First-principles data

We ran PBE+D3(BJ) on a sheet of Sb2SSeI2 (+1.5% biaxial strain in its plane) and found that its electron affinity is 4.39 eV.
When a nanosheet of NiO₄Pt (ε_biax = +2% in plane) is calculated with PBE, the electron affinity is 6.76 eV.
We ran PBE on a sheet of SbAlSe2Te (on the lattice of SbScSe2Te) (remark: doubtful) and found that its electron affinity is 4.49 eV.
We ran SCAN on a nanosheet of ordered GaTe₀.₅Se₀.₂₅S₀.₂₅ (ε_biax = -2.4% in plane) (remark: doubtful) and found that its electron affinity is 3.54 eV.